Calculated properties

We ran DD-RSH-CAM on a Te-site vacancy in orthorhombic digallium pentatelluride (Cmc21) (site 4a: 0 0.14 0.57) (remark: further charges may be stable) and found that its transition level (+2/0) above E_v is 0.08 eV, its transition level (+2/0) below E_c is 1.20 eV, its acceptor level (0/−1) above E_v is 1.04 eV, its acceptor level (0/−1) below E_c is 0.23 eV, its double acceptor level (−1/−2) above E_v is 1.28 eV and its double acceptor level (−1/−2) below E_c is 0.00 eV.
We ran DD-RSH-CAM on H in an interstitial position in rhombohedral sodium metathioborate (R-3c) and found that its transition level (+1/−1) above E_v is 2.15 eV and its transition level (+1/−1) below E_c is 2.49 eV.
When As vacancy in AsP (C2/m) is calculated with r2SCAN+rVV10 with HSE06 band edges, the acceptor level (0/−1) above E_v is 0.07 eV and the acceptor level (0/−1) below E_c is 0.20 eV.
When a Mg substitutional on Sc in orthorhombic yttrium scandate (Ibca) (Wyckoff site 8b, x = 0.25, y = 0.25, z = 0.25) is calculated with HSE06 hybrid DFT (remark: further charges may be stable), the transition level (+1/−1) above E_v is 0.82 eV and the transition level (+1/−1) below E_c is 4.82 eV.
When an As-site vacancy in cubic Na8GeAs4 (Fd-3m) is calculated with r2SCAN with HSE06 band edges, the double donor level (+2/+1) above E_v is 0.13 eV, the double donor level (+2/+1) below E_c is 0.57 eV, the donor level (+1/0) above E_v is 0.69 eV and the donor level (+1/0) below E_c is 0.02 eV.
When a F substitutional on O in C-type scandium oxide is calculated with HSE06 hybrid DFT, the donor level (+1/0) above E_v is 5.28 eV, the donor level (+1/0) below E_c is 0.42 eV, the acceptor level (0/−1) above E_v is 5.38 eV and the acceptor level (0/−1) below E_c is 0.32 eV.
We ran r2SCAN meta-GGA on H in an interstitial position next to an In-site vacancy in monoclinic IGZO (P2/m) (ordered alloy structure) and found that its double acceptor level (−1/−2) above E_v is 0.45 eV.
When antisite Se on the Ga sublattice in tetragonal zinc gallium selenide (P-42m) is calculated with r2SCAN with HSE06 band edges, the donor level (+1/0) above E_v is 0.83 eV, the donor level (+1/0) below E_c is 1.34 eV, the acceptor level (0/−1) above E_v is 1.27 eV and the acceptor level (0/−1) below E_c is 0.91 eV.
We ran r2SCAN with HSE06 band edges on Li on Sr's site in BaSrMgSi2O7 (P21) (remark: further charges may be stable) and found that its acceptor level (0/−1) above E_v is 1.79 eV and its acceptor level (0/−1) below E_c is 4.51 eV.
We ran HSE06 hybrid DFT on an As-site vacancy in orthorhombic InAsS3 (Pnma) (remark: further charges may be stable) and found that its transition level (+1/−1) above E_v is 1.31 eV, its transition level (+1/−1) below E_c is 0.35 eV, its transition level (−1/−3) above E_v is 1.38 eV and its transition level (−1/−3) below E_c is 0.28 eV.
We ran r2SCAN with HSE06 band edges on Pd vacancy in PdB2O4 (I-42d) (site 4a at 0 0 0) (remark: further charges may be stable) and found that its double acceptor level (−1/−2) above E_v is 1.26 eV and its double acceptor level (−1/−2) below E_c is 1.67 eV.
We ran r2SCAN+rVV10 with HSE06 band edges on Sn on In's site in KInBr4 (Pnna) and found that its donor level (+1/0) above E_v is 2.24 eV, its donor level (+1/0) below E_c is 1.86 eV, its acceptor level (0/−1) above E_v is 2.54 eV and its acceptor level (0/−1) below E_c is 1.56 eV.